Computed values

Task: estimate the transition-state theory on rev-vdW-DF2//r2SCAN+rVV10 result for the reaction O-H* + Hf(MeCp)2Me2 → O-Hf(MeCp)2Me* + CH4 (Hf(MeCp)2Me2 = dimethylbis(methylcyclopentadienyl)hafnium) at a full inhibitor layer of aniline (bound by aniline + OH* → C6H6N* + H2O; 4.2 per nm²), less one molecule per cell, on a-HfO₂ slab with 6.7 surface OH per nm² (at a gas pressure of 10 Pa, in a 1.19 nm² simulation cell) (remark: not checked against measurements; a surface atom is drawn up, over an unknown barrier; an unconfirmed saddle; one patch of a glass that a learned potential made; with estimated vibrations).
Answer: log10 of the rate constant from the adsorbed state in s⁻¹ at 250 °C -8.9

Q: What does transition-state theory on rev-vdW-DF2//r2SCAN+rVV10 give for the reaction WF6 → WF5* + F* (opening one of the surface's Si-O bonds) on methylated a-SiO₂ (SiOCH model) with 2.8 Si-CH₃ and 1.4 OH per nm² (at a gas pressure of 10 Pa, in a 1.45 nm² simulation cell) (remark: this method missed its lab check on sticking probabilities; one patch of a glass that a learned potential made; the slab may have a lower form; with estimated vibrations)?
A: The log10 of the rate constant from the adsorbed state in s⁻¹ at 250 °C is 1.2.